First-principles data

Cr5FeRh6 (Immm) was studied in DFT (r2SCAN), where its mean atomic volume equals 13.5 Å3/atom.